DFT results

With rev-vdW-DF2, we obtain for Hf(cyclo[CCHCHCHCH])CpCl2 adsorbed on Si-terminated HfSi(210) (axes b < c < a) (remark: an adsorbate's ring lies on the surface, and has nearly left its metal) a longest C-C bond length within the adsorbate of 1.47 Å and a longest Hf-Cl bond length within the adsorbate of 2.45 Å.